First-principles data

compound  symmetry  method  result
Mg15In4Ga  P4/mmm  r²SCAN  In-5s N(EF) per eV per In atom 0.063; In-5p N(EF) per eV per In atom 0.68; Ga-4s N(EF) per eV per Ga atom 0.058; Ga-4p N(EF) per eV per Ga atom 0.69
NiIrSi2  Pmm2  r²SCAN  interband ε2 at 3 eV 18; interband ε2 at 5 eV 13